Calculated properties

formula  space group  system  method  remark  result
Nb2Ag  Fmmm  constrained to the Nb2Cu lattice  SevenNet-0 (machine-learned potential)  without LO-TO splitting  ω_max(Γ) 261 cm^-1
BaIrNiAs2  I-4m2  -  SevenNet-0 (machine-learned potential)  without LO-TO splitting  ω_max(Γ) 211 cm^-1
CoAsS4  C2/m  -  rev-vdW-DF2  -  electron effective mass 2.97 m0
LiIn2AsS2  I-4m2  -  GAM  -  calculated direct gap E_g,dir 0.705 eV
Ni2AuZn3  P4/mmm  constrained to the Ni2AuCu3 lattice  hybrid DFT (HSE06)  -  calculated band gap 0.00 eV
Mg2PN3  Cmc21  +2% biaxial strain in the (100) plane, other dimensions held  DFT-PBEsol  -  static dielectric constant 10.2
LiCd2AlSe4  I-42m  -  N12  -  static dielectric constant 9.2
Ga3P2As  P3m1  (0001) biaxial strain, ε = -0.75%  WC  -  calculated direct gap E_g,dir 1.102 eV